First-principles data

At the PBEsol ΔSCF on r2SCAN+rVV10 geometries level, a C atom (in C4H12NSi; bonded to 3 H and N; one of 2 alike) of reacted SiMe2(NMe2)2 (split into C4H12NSi (on Al and O) and C2H6N (on Al)) on bare (0001) surface of α-Al₂O₃ (coverage 0.73 per nm²) (remark: not checked against measurements; other products may be lower) shows a ΔBE(C 1s) relative to C bonded to 3 H and 1 N in Me2Si(NMe2)2(g) of -0.18 eV.
At the HSE06 ΔSCF on r2SCAN+rVV10 geometries level, a C atom (bonded to 2 H, and to O and Si of the surface) of intact adsorbed CH2 on (101)-oriented α-cristobalite SiO₂ with a single-silanol surface concentration of 4.9 × 10¹⁴ cm⁻² (coverage 0.61 per nm²) (remark: not checked against measurements; at best metastable, as a reacted form is lower) shows a C 1s BE shift from C with 4 bonded H neighbors in CH₄ vapor of 0.63 eV.
At the r2SCAN ΔSCF on r2SCAN+rVV10 geometries level, a C atom (in CO; bonded to O, and to 2 Si and Ti of the surface) of reacted CoCp(CO)2 (split into C5H5Co (on Si and Ti), CO (on Ti) and CO (on Si and Ti)) on bare C54-TiSi2(001) (coverage 0.64 per nm²) (remark: not checked against measurements; the thin slab distorts; the surface is metastable, as it has a lower form; other products may be lower) shows a XPS chemical shift of C 1s from C bonded to O and Co in gas-phase cyclopentadienylcobalt dicarbonyl, with the work function of the surface before adsorption added of -5.27 eV, an initial-state part of the C 1s shift (relative to C bonded to O and Co in gaseous CoCp(CO)2, after adding the adsorbate-free surface's work function) of -1.54 eV and a final-state (screening) part of the C 1s shift (relative to C bonded to O and Co in gaseous CoCp(CO)2, after adding the adsorbate-free surface's work function) of -3.73 eV.
At the HSE06 ΔSCF on r2SCAN+rVV10 geometries level, a C atom (in C2H5Zn; bonded to 2 H, C and Zn, and to Si of the surface) of reacted ZnEt2 (split into C2H5Zn (on N and Si) and C2H5 (on Si)) on bare β-Si3N4(0001) (coverage 0.67 per nm²) (remark: not checked against measurements; the surface is metastable, as it has a lower form; other products may be lower) shows a core-level C 1s binding-energy shift (relative to C bonded to 2 H, C and Zn in gaseous ZnEt2) of 0.80 eV.
At the r2SCAN ΔSCF on r2SCAN+rVV10 geometries level, a C atom (in C4CoO4; bonded to O and Co; C-O 1.14 Å, C-Co 1.79 Å; one of 2 alike) of reacted Co2(CO)8 (split into 2 × C4CoO4 (on Co and Si)) on clean Si-Co-Si trilayer-terminated CoSi₂(111) (coverage 0.91 per nm²) (remark: not checked against measurements; other products may be lower) shows a C 1s BE shift (adsorbate-free surface WF added, ref. C bound to O and Co in Co₂(CO)₈ gas) of -1.83 eV, an initial-state part of the C 1s shift (relative to C bonded to O and Co in gaseous Co2(CO)8, after adding the adsorbate-free surface's work function) of -0.12 eV and a final-state (screening) part of the C 1s shift (relative to C bonded to O and Co in gaseous Co2(CO)8, after adding the adsorbate-free surface's work function) of -1.71 eV.
According to RPBE ΔSCF on r2SCAN+rVV10 geometries, a C atom (bonded to O and Mo, and to 3 Mo of the surface) of intact adsorbed Mo(CO)6 on p(2×1)-O/Mo(110) (0.5 ML, threefold hollow) (coverage 0.89 per nm²) (remark: not checked against measurements; at best metastable, as a reacted form is lower) has a C 1s core-level shift (work function of the adsorbate-free surface added) with respect to C bound to O and Mo in gaseous molybdenum hexacarbonyl of -3.64 eV.
At the RPBE ΔSCF on r2SCAN+rVV10 geometries level, a C atom (bonded to 2 H and 2 C; one of 2 alike) of intact adsorbed Ru(EtCp)2 on Ru(0001) (clean surface) (coverage 0.99 per nm²) (remark: not checked against measurements; at best metastable, as a reacted form is lower) shows a core-level C 1s binding-energy shift (relative to C bonded to 2 H and 2 C in gaseous Ru(EtCp)2, after adding the adsorbate-free surface's work function) of -0.42 eV.
At the PBEsol ΔSCF on r2SCAN+rVV10 geometries level, a C atom (in C5H9O2; bonded to H, O and 2 C) of reacted acetylacetone (enol) (turned into C5H9O2 (with H from the slab, on Si)) on Si(111) surface with each outermost Si atom capped by one H atom (coverage 0.87 per nm²) (remark: not checked against measurements; other products may be lower) shows a ΔEb(C 1s) relative to the C site in an isolated Hacac molecule bonded to O and 2 C (non-H neighbors at 1.25, 1.43 and 1.50 Å) of -1.80 eV.